DFT results

[DFT-PBE] LaSbSe (P4/nmm, no. 129): heat of formation = -1.5 eV per atom
[hybrid DFT (HSE06)] CaCuP (P63/mmc, no. 194): theoretical direct gap Eg^dir = 1.35 eV